First-principles data

According to r2SCAN+D3(BJ), N4I3BrCl4 (P-1) has an average electron effective mass of 2.13 m_0.

According to PET-MAD-S 1.6 (machine-learned potential), Ba4H4At3I (I4mm) (remark: without LO-TO splitting) has a top zone-centre optical mode of 842 1/cm.

According to HSE06, Sn5GeSi3C (Cm) (0.5 GPa) has a V/N of 25 A^3/atom.

According to HSE06, YNi4In (F-43m) has a V/N of 14 A^3/atom.